Calculated properties

Formula, Symmetry, System, Theory, Remark, Result
tetragonal intermetallic Mo4Cr3, "I4/mmm, #139", "(100)-oriented surface, thickness t = 7.5 Å", LDA, -, density of states within about 0.2 eV of the Fermi energy 1.049 states/eV per atom
monoclinic Cs2Li3At5, "C2/m, #12", -, TASK, -, electron band mass 0.31 m₀
BaSr, Fd-3m, "(001) surface, 9.6 Å film", HSE06, doubtful: it includes the strain energy of another functional's geometry, surface energy 0.31 J m⁻²
orthorhombic Ni2SnAs (nickel tin arsenide), "Pmmn, #59", "(001)-oriented surface, thickness t = 19.5 Å", GGA-PBEsol, -, surface energy 1.19 J m⁻²
monoclinic ScGa2AlO6 (scandium gallium aluminum oxide), "C2/c, #15", "(001)-oriented surface, thickness t = 10.3 Å", r²SCAN, -, calculated minimum direct band gap 3.296 eV
tetragonal IrCoGe4 (iridium cobalt germanide), "P4/mmm, #123", "(101)-oriented surface, thickness t = 6.6 Å", r2SCAN+rVV10, -, work function 4.85 eV
orthorhombic TaV2Si6 (tantalum vanadium silicide), "C222, #21", "(001)-oriented surface, thickness t = 6.4 Å", LDA, -, density of states within about 0.2 eV of the Fermi energy 0.950 states/eV per atom
hexagonal intermetallic LaPdIn, "P-62m, #189", -, r2SCAN+SOC, doubtful: it includes the strain energy of another functional's geometry, heat of formation -0.89 eV/atom